DFT results

## Tl3PuF7 (Cm, #8)
r2SCAN+U results
mean Bader charge (Tl): 0.88 e
mean Bader charge (Pu): 2.76 e
mean Bader charge (F): -0.77 e

## CaSc5Au6 (Immm, #71)
DFT (r2SCAN) results
volume: 19.9 Å³/atom

## Ba2IrPd3Sn4 (P-4m2, #115)
DFT (r2SCAN) results
states at Fermi level with spin-orbit coupling: 0.54 per eV per atom

## La6NiSb2 (P-62m, #189)
r2SCAN+rVV10 results
resistivity times mean free path along worst axis: 45.7 ×10⁻¹⁶ Ω m²
spin polarisation of current: -1 %

## UFe2Al10 (Cmcm, #63)
DFT (r2SCAN) results
largest spin moment within a sphere: 2.36 μB

## Nb2Rh2InBi (I-42d, #122)
DFT (r2SCAN) results
electrons per atom (filled shells, In 5p): 2.3
band centre from the valence band top (filled shells, In 5p): -2.17 eV
electrons per atom (filled shells, Bi 6s): 1.6
band centre from the valence band top (filled shells, Bi 6s): -11.79 eV
electrons per atom (filled shells, Bi 6p): 3.4
band centre from the valence band top (filled shells, Bi 6p): -3.55 eV

## NaLiNpSe3 (P21/m), 237Np Mössbauer spectrum
r2SCAN+rVV10 results
isomer shift against NpAl2 (Np): -2 mm/s

## LaScGa6 (P4/mmm, #123)
DFT (r2SCAN) results
interband ε2 (3 eV): 12
interband ε2 (5 eV): 8.2

## Na2CeS3 (C2/m, #12)
DFT (r2SCAN) results
electrons per atom (filled shells, Ce 5d): 2.2
electrons per atom (filled shells, Ce 4f): 1.0
band centre from the valence band top (filled shells, Ce 4f): -0.41 eV
electrons per atom (filled shells, S 3p): 4.8
band centre from the valence band top (filled shells, S 3p): -1.01 eV

## (NH4)2S (Fm-3m, #225)
r2SCAN+rVV10 results
energy above hull: 0.0 meV/atom
cohesive energy: 3.23 eV/atom
density: 1.07 g/cm³

## KNi2P2 (C2/m)
DFT (r2SCAN) results
absorption of a small sphere in water (400 to 700 nm): 21 μm²/μm³
absorption of a small sphere in water (700 to 1350 nm): 5.4 μm²/μm³

## RbLi6TaO6 (R-3m, #166)
r2SCAN shifted to the HSE06 gap results
refractive index at long wavelengths: 1.80
electronic permittivity: 3.22
refractive index at 589 nm: 1.82
birefringence at long wavelengths: 0.036
birefringence at 589 nm: 0.039
Abbe number: 44

## B2TeO6 (P21/c, #14)
DFT (r2SCAN) results
mean electron mass: 1.40 m_e

## RbNa2BeF6 (C2/c, #15)
hybrid DFT (HSE06) results
sizes of the largest moments within atomic spheres (F): 0.48 μB

## SrCo4As12 (Im-3, #204)
DFT (r2SCAN) results
volume: 17.0 Å³/atom

## Mg2GeO4 (magnesium orthogermanate) (Fddd, #70)
DFT (r2SCAN) results
hole mass (along a): 0.86 m_e
hole mass (along c): 3.8 m_e
hole mass (along b): 6.5 m_e

## CdAs (Pbca, #61)
hybrid DFT (HSE06) results
calculated band gap: 0.63 eV

## BaAg4Zn4 (I4/m, #87)
DFT (r2SCAN) results
interband ε2 (0.5 eV): 84
interband ε2 (0.75 eV): 73
interband ε2 (1 eV): 41
interband ε2 (1.25 eV): 29
interband ε2 (1.5 eV): 23
interband ε2 (2 eV): 12

## Cs3KAs2O5 (Cm, #8)
r2SCAN with spin–orbit coupling results
valence spin splitting: 0.00 meV
conduction spin splitting: 0.00 meV

## WNi2Rh (Pnma, #62)
DFT (r2SCAN) results
field gradient Vzz (W): 8.86 ×10²¹ V/m²
field gradient's asymmetry (W): 0.08
field gradient Vzz (Rh): -2.04 ×10²¹ V/m²
field gradient's asymmetry (Rh): 0.60

## NbFe2Ni9 (P4/mmm)
DFT (r2SCAN) results
resistivity times mean free path along worst axis: 168 ×10⁻¹⁶ Ω m²

## Li2CaNpF8 (C2)
r2SCAN shifted to the HSE06 gap results
refractive index at 589 nm (at 10° from c): 1.51
refractive index at 589 nm (at 34° from a): 1.51
refractive index at 589 nm (along b): 1.53

## LiCuRhF6 (C2/c, #15)
r2SCAN+U results
mean Bader basin volume (Li): 2.8 Å³
mean Bader basin volume (Cu): 8.9 Å³
mean Bader basin volume (Rh): 11.8 Å³
mean Bader basin volume (F): 12.2 Å³

## Ti4SnN2Se (P-6m2, #187)
DFT (r2SCAN) results
volume: 13.8 Å³/atom

## LaAu4 (I4/mmm, #139)
DFT (r2SCAN) results
states at Fermi level with spin-orbit coupling: 0.33 per eV per atom

## 2H-VS2 (P63/mmc)
r2SCAN+rVV10 results
largest spin moment within a sphere: 0.92 μB

## Pd3AuGa4 (R3, #146)
DFT (r2SCAN) results
remark: metallic, and in good metals electrons carry most of the heat
bulk over shear modulus: 2.51
longitudinal sound speed: 4.42 km/s
transverse sound speed: 2.25 km/s
mean sound speed: 2.53 km/s
Debye temperature: 303 K
minimum lattice thermal conductivity: 0.81 W/(m K)

## Sc6Al2CO (Fm-3m, #225)
DFT (r2SCAN) results
mean Bader basin volume (Sc): 12.2 Å³
mean Bader basin volume (Al): 36.0 Å³
mean Bader basin volume (C): 16.9 Å³
mean Bader basin volume (O): 12.4 Å³

## ZrPtAu (I4mm)
DFT (r2SCAN) results
daylight through a 10 nm film: 26 %
width of hyperbolic range: 0.00 eV
mean interband ε2 from 800 to 2500 nm: 5.7

## Pt2RhS6 (C2/m)
r2SCAN+rVV10 results
elastic constant (C11): 60.4 GPa
elastic constant (C12): 23.8 GPa
elastic constant (C13): 24.5 GPa
elastic constant (C22): 166 GPa
elastic constant (C23): 67.4 GPa
elastic constant (C33): 157 GPa

## Mg2Pd5Ag (I4/mmm)
DFT (r2SCAN) results
nearest neighbours (Mg–Pd): 2.78 Å
nearest neighbours (Pd–Ag): 2.78 Å
nearest neighbours (Pd–Pd): 2.78 Å

## Cs2UCl4F2 (P-1, #2)
hybrid DFT (HSE06) results
calculated least direct gap: 3.65 eV